{"formula": "RuAl–AlN(0001) interface", "xc": "DFT-r2SCAN", "interfacial energy γ [J/m2]": 2.46}
{"formula": "Pt2Te3 on GaN(000-1)", "xc": "DFT-r2SCAN", "interfacial energy γ [J/m2]": 1.94}